Computed values

HfSe5 (Cmcm) was studied in vdW-DF3-opt2, where its D_calc equals 6.18 g/cm3, its energy relative to the most stable decomposition products equals 16 meV per atom and its electronic DOS g(EF) equals 0.00 per eV per atom.

Ag2CdSnSeS3 (Cm) was studied in HSE06+D3, where its calculated energy band gap equals 1.20 eV.

L12 ScIr3 (Pm-3m) was studied in r2SCAN, where its rms electron velocity at the Fermi level equals 4.49 10⁵ m/s, its ωp,a equals 6.28 eV, its ωp,b equals 6.28 eV and its plasma frequency ωp along c equals 6.28 eV.

Within G0W0 from r2SCAN, KIn4 (I4/mmm) is found to have an excited-electron lifetime at 2 eV from one-shot GW of 12.2 fs, a single-shot GW inelastic MFP of excited electrons at 2 eV of 8.9 nm, a single-shot GW inelastic MFP of excited electrons at 5 eV of 2.2 nm, an inelastic lifetime τ of 2 eV holes in the G0W0 approximation of 5.3 fs and an inelastic mean free path (IMFP) of 2 eV holes from G₀W₀ of 4.0 nm.

Within G0W0 from r2SCAN (with r2SCAN's spin-orbit coupling added), AgZn2InS4 (I-42m) is found to have a calculated G0W0+SOC direct–fundamental gap difference of 0.00 eV.

ZnTi6N4 (Cmcm) was studied in r2SCAN, where its D_calc equals 5.49 g/cm3, its energy relative to the most stable decomposition products equals 25 meV per atom, its energy of cohesion equals 5.96 eV/atom and its electronic DOS g(EF) equals 0.46 per eV per atom.

Heusler Ni2MnSn (Fm-3m) was studied in Meep, on r2SCAN, where its photomask dense-line image contrast equals 97.0 % and its reticle-induced offset in best focus between two pitches equals 5.5 nm.

Fe5Pt4 (I4/mmm) was studied in r2SCAN, where its B0 equals 208 GPa.

Ca2Al2S5 (P-3m1) was studied in r2SCAN+rVV10, where its shear modulus equals 24 GPa and its Young's modulus equals 61 GPa.

Within Eliashberg theory (on r2SCAN's linear response, with PBEsol's spin-orbit correction), Ta3Te2 (I4/mmm) is found to have a Sommerfeld coefficient γ (r2SCAN, SOC-corrected where applicable) of 9.43 mJ/(mol K²), an anisotropic Eliashberg Tc with the r2SCAN functional (incl. SOC correction, if any) of 1.7 K, a dimensionless e-ph coupling constant of 0.55, a superconducting critical temperature Tc from the isotropic Eliashberg equations of 1.4 K, a London magnetic penetration depth of the defect-free crystal (r2SCAN plus any SOC correction) of 63 nm and a r2SCAN superconducting coherence length in the clean limit, including any spin-orbit correction of 319 nm.

Within r2SCAN, Ta4GaSi(332) surface (P4/mcc) is found to have a surface energy of 2.70 J/m^2.

Within r2SCAN, Ga2AlTe3 (C2/m) is found to have a calculated minimum direct energy gap of 1.70 eV.